DFT results

## reduced-density amorphous InGaZnO₄ (ρ = 4.75 g cm⁻³), In atom (neighbours O at 2.05, 2.06, 2.12, 2.19 and 2.32 Å; nearest metal Ga at 3.19 Å; 4.32 Å from the defect) at an O vacancy (charge +1; the missing O was bonded to 1 In and 2 Ga; nearest metals In at 1.8 Å, Ga at 1.8 Å, Ga at 2.8 Å, Ga at 3.2 Å and Zn at 3.6 Å)
LAK on r²SCAN geometries results
remark: a learned potential made the glass; this form is never the stable one in HSE06
s-orbital spin population in the atom's PAW sphere: 0.003 electrons
p-projected spin density integrated over the atomic PAW sphere: 0.003 electrons
d contribution to the atomic spin moment inside the PAW sphere: 0.001 electrons